DFT results

rSCAN gives monoclinic Ge4Se3Te (space group Pm, #6) a hole effective mass mh* harmonically averaged over directions of 0.369 m_0.

PBEsol predicts that MgHg2ZnTe4 (space group P-4m2) (-0.5% uniaxial strain along [001]) has a hole effective mass mh* harmonically averaged over directions of 0.089 m_0, a strain-induced change in total energy of 0.064 meV per atom and a σ_uniaxial (tensile > 0) of -0.126 GPa.